DFT results

Task: estimate the HSE06 result for the tetragonal PtY5S4 (100) surface (#139) (thickness t = 5.9 Å).
Answer: density of states within about 0.2 eV of the Fermi level 0.462 states/eV per atom

Q: What does r2SCAN give for the tetragonal Al2Cu2Co (110) surface (#107) (thickness t = 4.2 Å)?
A: The density of states within about 0.2 eV of the Fermi level is 0.342 states/eV per atom, the spin polarisation near the Fermi level is -1.00 % and the largest spin moment on one atom is 1.677 μB.